Within transition-state theory on rev-vdW-DF2//r2SCAN+rVV10, the reaction Mo(C6H6)2 → C12H11Mo* + H* (by C-H scission) on clean C54-TiSi2(001) surface (1.57 nm² cell, gas at 10 Pa) (remark: this method missed its lab check on sticking probabilities; a lower, reacted state exists; a structure isn't fully relaxed; the saddle may be that of another motion; the slab has a lower form) is found to have a log10 of the reaction probability per collision (250 °C) of -9.5.

The reaction SiH2I2 → SiH2I* + I* on bare (111) face of copper (0.88 nm² cell, gas at 10 Pa) was studied in transition-state theory on r2SCAN+rVV10 (remark: this method missed its lab check on sticking probabilities; an upper limit; no saddle was found), where its log10 of the reaction probability per collision (250 °C) equals 0.0.

the homogeneous gas-phase protolytic reaction between SiH2I2 and CH3OH producing SiHI2OCH3 and H2 was studied in transition-state theory with Eckart tunneling on ωB97M-V//ωB97X-D3(BJ) (remark: this method missed its lab check on rates), where its log10 of the reaction probability per collision (100 °C, high-pressure limit) equals -20.5, its log10 of the reaction probability per collision (200 °C, high-pressure limit) equals -17.4, its log10 of the reaction probability per collision (300 °C, high-pressure limit) equals -15.3 and its log10 of the reaction probability per collision (400 °C, high-pressure limit) equals -13.8.

Within transition-state theory with Eckart tunneling on ωB97M-V//ωB97X-D3(BJ), the gas-phase insertion Si(CH3)3(N(CH3)2) + SiF2 → CH3N(CH3)Si(CH3)2SiF2CH3 (remark: this method missed its lab check on rates; may be far slower at low pressure) is found to have a log10 of the reaction probability per collision (100 °C, high-pressure limit) of -24.3, a log10 of the reaction probability per collision (200 °C, high-pressure limit) of -20.6, a log10 of the reaction probability per collision (300 °C, high-pressure limit) of -18.2 and a log10 of the reaction probability per collision (400 °C, high-pressure limit) of -16.5.

Within transition-state theory on optB88-vdW//r2SCAN+rVV10, the reaction Ru(dmbd)(CO)3 → Ru(dmbd)(CO)2* + CO* (Ru(dmbd)(CO)3 = tricarbonyl(2,3-dimethylbutadiene)ruthenium) at a full inhibitor layer of acetylacetone (enol) (bound by Hacac → C5H7O2* + ½ H2; 3.4 per nm²) on pristine TiN(100) (1.78 nm² cell, gas at 10 Pa) (remark: not checked against measurements; from a constrained structure, not a true saddle; with estimated vibrations) is found to have a log10 of the reaction probability per collision (250 °C) of -37.9.

Within transition-state theory with Eckart tunneling on ωB97M-V//ωB97X-D3(BJ), the gas-phase protolysis Ru(EtCp)(dmpd) + HCl → Ru(dmpd)Cl + EtCpH (EtCpH: 1-ethylcyclopentadiene, dmpd: 2,4-dimethylpentadienyl) (remark: this method missed its lab check on rates) is found to have a log10 of the reaction probability per collision (100 °C, high-pressure limit) of -21.0, a log10 of the reaction probability per collision (200 °C, high-pressure limit) of -17.5, a log10 of the reaction probability per collision (300 °C, high-pressure limit) of -15.3 and a log10 of the reaction probability per collision (400 °C, high-pressure limit) of -13.6.

Within transition-state theory with Eckart tunneling on ωB97M-V//ωB97X-D3(BJ), the gas-phase reaction of CuI with SiH2Cl2 giving the oxidative-addition product Cu(SiH2Cl)ClI (remark: this method missed its lab check on rates; needs a change of spin, so may be far slower; may be far slower at low pressure; a path in another spin may be far faster) is found to have a log10 of the reaction probability per collision (100 °C, triplet path, high-pressure limit) of -34.3, a log10 of the reaction probability per collision (200 °C, triplet path, high-pressure limit) of -27.8, a log10 of the reaction probability per collision (300 °C, triplet path, high-pressure limit) of -23.5 and a log10 of the reaction probability per collision (400 °C, triplet path, high-pressure limit) of -20.5.

Within transition-state theory with Eckart tunneling on ωB97M-V//ωB97X-D3(BJ), the gas-phase silylation Al(CH3)2Cl + SiH4 → Al(SiH3)(CH3)Cl + CH4 (remark: not checked against measurements) is found to have a log10 of the reaction probability per collision (100 °C, high-pressure limit) of -24.6, a log10 of the reaction probability per collision (200 °C, high-pressure limit) of -20.3, a log10 of the reaction probability per collision (300 °C, high-pressure limit) of -17.4 and a log10 of the reaction probability per collision (400 °C, high-pressure limit) of -15.3.